When WC-type hafnium monosulfide is calculated with PET-OMAD-S (machine-learned potential), the maximum phonon frequency at Γ (simulation cell) is 351.6 1/cm.

We ran PBEsol on CsTaO3 (Pm-3m) and found that its maximum phonon frequency at Γ (simulation cell) is 784.2 1/cm.